Simulation summary

Task: estimate the rev-vdW-DF2 result for the reaction TiCpCl3* + H* → TiCpCl2* + HCl* on Si-terminated C54-TiSi2(111) precovered with 13.9 H per nm² (1.36 nm² cell) (remark: this method missed its lab check on clean surfaces' barriers; the surface itself rearranges; may include a further rebuilding of the surface; the clean surface's value is doubtful; it binds differently on the clean surface).
Answer: TS energy shift, covered minus clean surface, gas-referenced 0.63 eV

Task: estimate the RPBE//rev-vdW-DF2 result for the reaction Ru(C2H5)Cp(CO)2* → Ru(cyclo[CCHCHCHCH])(C2H5)(CO)2* + H* on Ru(10-15) precovered with 4.1 C2H5 per nm² (1.69 nm² cell) (remark: the barrier may be far too high, as the path may not begin at the reactant's lowest pose; it binds differently on the clean surface).
Answer: TS energy shift, covered minus clean surface, gas-referenced 2.90 eV

Task: estimate the optB88-vdW//rev-vdW-DF2 result for *BH3 → *BH2 + *H on Ir(111) predosed with boron to 21.3 atoms nm⁻² (1.03 nm² cell) (remark: the same calculation in rev-vdW-DF2 missed its lab check on clean surfaces' barriers; the surface itself rearranges; the layer rearranges into a higher form than its reference, and a lower one may exist; the search may have missed a lower arrangement of the layer; the clean surface's value is doubtful).
Answer: TS energy shift, covered minus clean surface, gas-referenced 0.71 eV

Q: What does rev-vdW-DF2 give for *MoCl5 → *MoCl4 + *Cl on Mo(321) predosed with boron to 16.2 atoms nm⁻² (1.11 nm² cell) (remark: this method missed its lab check on clean surfaces' barriers; the search may have missed a lower arrangement of the layer; the clean surface was searched harder than the layer; the clean surface's value is doubtful)?
A: The TS energy shift, covered minus clean surface, gas-referenced is 2.99 eV.

Task: estimate the RPBE//rev-vdW-DF2 result for the reaction HCOOH* → COOH* + H* on Rh(111) precovered with 1.9 (MeCp) per nm² (1.57 nm² cell) (remark: the clean surface's cell may differ in width; the clean surface's value is doubtful).
Answer: TS energy shift, covered minus clean surface, gas-referenced 0.06 eV

Q: What does rev-vdW-DF2 give for the reaction SiH3CH3* → CH3* + SiH3* on Si-terminated MnP-type RhSi(011) (axes b < a < c) precovered with 8.8 CH3 per nm² (1.58 nm² cell) (remark: this method missed its lab check on clean surfaces' barriers; the layer has a lower arrangement that the search missed; counts from the reactant's rearranged layer; the top may be too high, as its layer is in a higher form than the reactant's; the search may have missed a lower arrangement of the layer; only an estimate, as no saddle converged; it binds differently on the clean surface)?
A: The TS energy shift, covered minus clean surface, gas-referenced is 1.73 eV.

Q: What does RPBE//rev-vdW-DF2 give for the reaction Al(CH3)3* → Al(CH3)2* + CH3* on Al/Sc-terminated Al3Sc(111) precovered with 2.5 acac per nm² (2.03 nm² cell, acac: acetylacetonate) (remark: the layer rearranges into a higher form than its reference, and a lower one may exist; it binds differently on the clean surface; the clean surface's cell may differ in width)?
A: The TS energy shift, covered minus clean surface, gas-referenced is 0.94 eV.

Q: What does r2SCAN+rVV10//rev-vdW-DF2 give for the reaction Co(tmeda)Cl2* → Co(CH3N(CH2)CH2CH2N(CH3)CH3)Cl2* + H* on Si-terminated CoSi2(111) precovered with 2.7 N(CH3)2 per nm² (1.49 nm² cell, tmeda: tetramethylethylenediamine) (remark: the same calculation in rev-vdW-DF2 missed its lab check on clean surfaces' barriers; the clean surface was searched harder than the layer; it binds differently on the clean surface; further bonds break past the saddle)?
A: The TS energy shift, covered minus clean surface, gas-referenced is 1.31 eV.

Task: estimate the optB88-vdW//rev-vdW-DF2 result for Mo(C6H6)2* splitting into Mo(C6H6)* and C6H6* on the (112) facet of tetragonal MoSi2, Si-terminated, with 6.1 Cl per nm² preadsorbed (1.65 nm² cell) (remark: the same calculation in rev-vdW-DF2 missed its lab check on clean surfaces' barriers; the barrier may be too high, as the path starts above the reactants' lowest state; the surface itself rearranges; the layer rearranges into a higher form than its reference, and a lower one may exist; the search may have missed a lower arrangement of the layer; may include a further rebuilding of the surface; the clean surface's value is doubtful; only an estimate, as no saddle converged).
Answer: TS energy shift, covered minus clean surface, gas-referenced 0.08 eV

Q: What does RPBE//rev-vdW-DF2 give for the surface step TaI5* + Si* → TaI4* + SiI* on the Si-terminated TaSi2(10-12) surface carrying 11.8 preadsorbed Si per nm² (1.53 nm² cell) (remark: the barrier may be too high, as the path starts above the reactants' lowest state; the surface itself rearranges; the clean surface was searched harder than the layer)?
A: The TS energy shift, covered minus clean surface, gas-referenced is 0.80 eV.

Task: estimate the rev-vdW-DF2 result for the reaction HBr* → Br* + H* on Si-terminated NbSi2(10-12) precovered with 6.5 Br per nm² (1.53 nm² cell) (remark: this method missed its lab check on clean surfaces' barriers; the surface itself rearranges; the clean surface's value is doubtful).
Answer: TS energy shift, covered minus clean surface, gas-referenced 0.56 eV

Task: estimate the RPBE//rev-vdW-DF2 result for the Ni(PF3)4* → Ni(PF3)3* + PF3* step on a mixed Ni/Si-terminated NiSi(111) slab carrying 3.9 co-adsorbed CH3 per nm² (1.54 nm² cell) (remark: the barrier may be too high, as the path starts above the reactants' lowest state; the clean surface was searched harder than the layer).
Answer: TS energy shift, covered minus clean surface, gas-referenced 0.99 eV

Task: estimate the optB88-vdW//rev-vdW-DF2 result for the reaction Si3H8* → SiH3SiHSiH3* + H* on Ru/Si-terminated CsCl-type RuSi(110) precovered with 14.4 Si per nm² (0.97 nm² cell) (remark: the same calculation in rev-vdW-DF2 missed its lab check on clean surfaces' barriers; the surface itself rearranges; the clean surface was searched harder than the layer; it binds differently on the clean surface).
Answer: TS energy shift, covered minus clean surface, gas-referenced 2.90 eV

Task: estimate the r2SCAN+rVV10//rev-vdW-DF2 result for the reaction Pt(CH3)3(Cp)* → Pt(CH3)3* + (Cp)* on Si-terminated PtSi(011) (axes b < a < c) precovered with 15.8 Si per nm² (1.58 nm² cell) (remark: the same calculation in rev-vdW-DF2 missed its lab check on clean surfaces' barriers; the search may have missed a lower arrangement of the layer; the clean surface's value is doubtful; DFT didn't follow the whole path; it binds differently on the clean surface).
Answer: TS energy shift, covered minus clean surface, gas-referenced 0.16 eV